DFT results

At the r2SCAN ΔSCF on r2SCAN+rVV10 geometries level, a surface Ta atom (bonded to 5 N, and to Si of the adsorbate; 0.5 Å below the adsorbate-free surface's top heavy atom) beside intact adsorbed SiF4 on bare cubic TaN(100), distorted (coverage 0.65 per nm²) (remark: its lab check passed, but had no case like this; the thin slab distorts; the surface is metastable, as it has a lower form; partly dissociated, with a bond stretched by over 18%; the slab is probably too thin, so it may be 0.4 eV off) shows a core-level Ta 4f7/2 binding-energy shift (relative to the substrate's own line) of -0.26 eV, an initial-state part of the Ta 4f7/2 shift (relative to the substrate's own line) of -0.35 eV and a final-state (screening) part of the Ta 4f7/2 shift (relative to the substrate's own line) of 0.09 eV.